First-principles data

formula & system & functional & activation barrier from the adsorbed reactant [eV] & reverse activation barrier from the separately adsorbed products [eV] \\
\hline
the reaction NH3* → NH2* + H* on Rh(111) precovered with 1.3 hfac per nm² & 1.57 nm² cell, hfac: hexafluoroacetylacetonate & RPBE//rev-vdW-DF2 & 1.72 & 1.10 \\